1. clean TiN (100) facet, reaction ZrCp(NMe2)3 → Zr(C5H5)(NMe2)2* + NMe2* (ZrCp(NMe2)3 = (cyclopentadienyl)tris(dimethylamido)zirconium) at a full inhibitor layer of aniline (bound by aniline → C6H6N* + ½ H2; 4.5 per nm²), lateral cell area: 1.78 nm²: rev-vdW-DF2//r²SCAN+rVV10 (remark: not checked against measurements; from a constrained structure, not a true saddle; the inhibitors move aside, over an unknown barrier) transition-state energy relative to the separated reactants 4.55 eV, inhibitor-induced shift in transition-state energy (inhibited minus uninhibited surface, each at its best site) 5.69 eV
2. non-crystalline HfO2 with an areal fluorine density of 6.7 atoms nm⁻², reaction MoO2Cl2 → MoO2Cl* + Cl* at a full inhibitor layer of (dimethylamino)trimethylsilane (bound by SiMe3(NMe2) + F* → C2H6N* + SiC3H9F; 2.5 per nm²), A = 1.19 nm², P = 10 Pa: transition-state theory on r²SCAN+rVV10 (remark: not checked against measurements; from a constrained structure, not a true saddle; one patch of a glass that a learned potential made; the product can fall back, so it assumes a further step that takes 1 s; the slab has a lower form; with estimated vibrations) log10(net TOF / s⁻¹) at 250 °C, without competing reactions -1.7, log10(net TOF / s⁻¹) at 400 °C, without competing reactions -4.3, log10(net TOF / s⁻¹) at 550 °C, without competing reactions -5.9
3. Cu(111) (clean surface), (2,4-dimethylpentadienyl)(ethylcyclopentadienyl)ruthenium adsorbed on a full inhibitor layer of 3-hexyne (bound by hexyne → C6H9* + ½ H2; 2.7 per nm²), less one molecule per cell,, lateral cell area: 1.48 nm²: transition-state theory on rev-vdW-DF2//r²SCAN+rVV10 (remark: not checked against measurements; with estimated vibrations) E_a(molecular desorption, 250 °C) in the Arrhenius rate law 0.71 eV, log10(k_des/s⁻¹) for molecular desorption at 150 °C 10.5, log10(k_des/s⁻¹) for molecular desorption at 250 °C 12.1
4. W(110) (clean surface), reaction HfCp(NMe2)3 → Hf(C5H5)(NMe2)2* + NMe2* (HfCp(NMe2)3 = (cyclopentadienyl)tris(dimethylamido)hafnium) at a full inhibitor layer of butanethiol (bound by BuSH → C4H9S* + ½ H2; 6.1 per nm²), less one molecule per cell,, A = 1.48 nm², P = 10 Pa: transition-state theory on rev-vdW-DF2//r²SCAN+rVV10 (remark: not checked against measurements; from a constrained structure, not a true saddle; the final products' energy is unknown; the reference layer relaxed to a lower form; with estimated vibrations) log10(net TOF / s⁻¹) at 150 °C, without competing reactions -75.1, log10(net TOF / s⁻¹) at 250 °C, without competing reactions -62.1, log10(net TOF / s⁻¹) at 350 °C, without competing reactions -53.3
5. Ru(10-10) (clean surface), reaction Ru(EtCp)2 → Ru(EtCp)* + EtCp* (Ru(EtCp)2 = bis(ethylcyclopentadienyl)ruthenium) at a full inhibitor layer of aniline (bound by aniline → C6H6N* + ½ H2; 3.3 per nm²), lateral cell area: 0.92 nm²: rev-vdW-DF2//r²SCAN+rVV10 (remark: not checked against measurements; from a constrained structure, not a true saddle; its electronic state is in doubt; r2SCAN+rVV10's magnetism here may be an artefact; the inhibitors move aside, over an unknown barrier) transition-state energy relative to the separated reactants 4.83 eV, inhibitor-induced shift in transition-state energy (inhibited minus uninhibited surface, each at its best site) 7.57 eV
6. methylated amorphous SiO2 (a model of SiOCH), with 2.8 Si-CH3 and 1.4 OH per nm², carrying the product of O-H* + Mo(PhEt)2 → O-Mo(PhEt)(PhEt·H)*, reaction Mo(PhEt)(PhEt·H)* + H2 → Mo(PhEt·H)(H2)* + PhEt (with the co-reactant's H-H bond parted), 1.45 nm² cell: optB88-vdW//r²SCAN+rVV10 (remark: not checked against measurements; one patch of a glass that a learned potential made; the precursor's own reaction is doubtful; the slab may have a lower form) final-state energy with products adsorbed, relative to reactants at infinite separation -0.10 eV, energy of the separated products relative to the separated reactants 0.64 eV, desorption energy of the gaseous by-product 0.74 eV